Computed values

reaction Ir(EtCp)(cod)(g) + 26/5 N2H4(g) → Ir(s) + 52/5 HCN(g) + 13/2 H2(g) + 23/5 CH4(g), cod: 1,5-cyclooctadiene by rev-vdW-DF2 (remark: this method missed its lab check, putting depositions too far uphill) → reaction energy without zero-point or thermal corrections 8.14 eV, Gibbs free energy of reaction at 200 °C and 1 bar partial pressure of each gas -5.41 eV, Gibbs free energy of reaction at 300 °C and 1 bar partial pressure of each gas -7.69 eV, Gibbs free energy of reaction at 400 °C and 1 bar partial pressure of each gas -9.99 eV
alpha-quartz silica [No. 154], complex formed by a sulfur dopant on an oxygen site and an arsenic dopant on a silicon site, charge 0, spin 1/2, about C1 symmetry, nucleus: S with 1 Si at 2.07 Å and 1 As at 2.34 Å, part of the defect and with the most spin by HSE (remark: the isotropic part lacks core polarization) → isotropic component of the sulfur-33 hyperfine interaction 17.3 MHz, uniaxial hyperfine constant (A∥ − a)/2 of sulfur-33 49.2 MHz
complex of one oxygen vacancy and 2 hydrogen atoms near the interface of Si4O5N2 on Si(001), a-Si4O5N2 side of interface 1, d = 0.6 Å by HSE (remark: one site in one model; not checked against measurements) → passivation energy relative to H2 molecules (negative if exothermic) with the Fermi level at Si midgap -1.77 eV
a shorted capacitor of polar (Pca21) Hf0.5Zr0.5O2 (111) between Ir(111) electrodes, 6 cation planes thick, ordered alloy, fcc Ir strained to fit the film, abrupt single-domain model, polarization counted from cubic fluorite, with 1/2 N added for each outermost cation at its top interface, polarized toward the top interface, at the interface that the polarization points toward by r2SCAN+rVV10 (remark: not checked against measurements) → surface density of contacts between the film's N and the electrode's Ir 13.3 per nm², minimum N(film)–Ir(electrode) interatomic distance d_min 1.92 angstrom, mean interfacial bond length between film N and electrode Ir 2.04 angstrom, surface density of contacts between the film's O and the electrode's Ir 6.6 per nm², minimum O(film)–Ir(electrode) interatomic distance d_min 2.15 angstrom, mean interfacial bond length between film O and electrode Ir 2.18 angstrom
LiF(100), ligand transfer F* + SiCl(CH3)3 → Cl* + SiF(CH3)3, which hands Cl to a top Li atom (originally bonded to 5 F), 1.18 nm² cell by rev-vdW-DF2//r2SCAN+rVV10 (remark: not checked against measurements; the product has a lower form) → ΔE_rxn (separated reactants → separated products) 1.46 eV, desorption energy (E_des) of the gas-phase product 0.95 eV
gaseous MgCp(SMe), name: (cyclopentadienyl)(methanethiolato)magnesium by CCSD(T)//ωB97X-D3(BJ) (remark: not checked against measurements) → VIE 8.34 eV, adiabatic ionization energy 8.13 eV, adiabatic electron affinity 0.30 eV, E(neutral) − E(anion) at the anion's equilibrium geometry 1.04 eV
oxygen vacancy near the interface between nitrided SiO2 and the polar faces of 4H-SiC, 2.3 Å into the amorphous SiO2 from interface 1, the Si face, (0001), of 4H-SiC against nitrided SiO2, total charge +1, reaction: Si-H-Si → Si-Si + H on a nearby anion by HSE06 + transition-state theory with a kT/h prefactor (remark: one path at one site in one model; a higher saddle may be missing; the products have a lower arrangement; not checked against measurements) → log10 k_−1 (k_−1 in s⁻¹, reverse step, ZPE-corrected) at 125 °C -3.5, log10 k_−1 (k_−1 in s⁻¹, reverse step, ZPE-corrected) at 400 °C 3.4
amorphous oxide of Ga and Zn in the atomic ratio 1:1, Zn atom (bonded to 4 O; 3.23 Å from the defect) at an O vacancy with one H 2.4 Å away (charge -1; as H on metal; the missing O was bonded to 1 Ga and 2 Zn; the metals nearest to the vacant site are Ga at 1.4 Å, Zn at 1.6 Å, Zn at 1.7 Å, Ga at 3.3 Å and Ga at 3.4 Å) by r²SCAN (remark: not checked against measurements; a learned potential made the glass; metals trap two of the electrons; without the cell's charged background, about 0.2 eV higher per unit of positive charge; with the core hole its sign may differ) → initial-state zinc 1s core-electron binding energy minus its mean value in the film without defects -0.28 eV, initial-state chemical shift of the Zn 1s XPS binding energy from the same atom's defect-free value -0.48 eV
Si(100)-(2×1), with one H on each dimer atom, band of the rock of CH3 bonded to C (mixed with the rock of CH2 bonded to two C; rock of CH2 bonded to C and Si; one mode per cell) at the reacting site after the step Si-H* + Si(nPr)Cl3 → Si-Si(nPr)Cl2* + HCl, 1.2 nm² cell by r2SCAN+rVV10 (remark: the product may have lower forms) → harmonic vibrational frequency 802 cm-1, harmonic vibrational frequency upon H-to-D isotopic substitution 617 cm-1
the reaction SiI3CH3* → CH3* + SiI3* on Si-terminated ZrSi2(021) (axes c < a < b) by harmonic transition-state theory on rev-vdW-DF2 (remark: this method missed its lab check on barriers; the path may rise further; only an estimate, as no saddle converged; further bonds break past the saddle) → log10 of the rate constant of the forward reaction in s⁻¹ at 200 °C 11.3, log10 of the rate constant of the forward reaction in s⁻¹ at 300 °C 11.5, log10 of the rate constant of the forward reaction in s⁻¹ at 400 °C 11.7, log10 of the site-normalized backward rate constant in s⁻¹ at unit coverages, 300 °C 1.2, log10 of the reactive sticking probability at 300 °C 0.0
2H-aluminum nitride, complex formed by a lithium dopant on an aluminum site and a boron dopant on an aluminum site, charge 0, spin 1, about C1 symmetry, nucleus: N with 1 B at 1.61 Å, 2 Al at 1.96 to 1.98 Å and 1 Li at 2.33 Å, with the most spin by HSE → p-orbital spin population in the atom's PAW sphere 0.507 electrons
amorphous oxide of In and Ga in the atomic ratio 3:1, O atom (bonded to 3 In and 1 Ga; 3.99 Å from the defect) at interstitial H (charge +1; as a hydroxyl; nearest metals Ga at 2.4 Å, In at 2.6 Å, In at 2.7 Å, In at 3.4 Å and In at 3.6 Å) by r²SCAN (remark: such values missed their lab check; a learned potential made the glass) → ¹⁷O C_Q 2.23 MHz, quadrupolar asymmetry parameter ηQ 0.83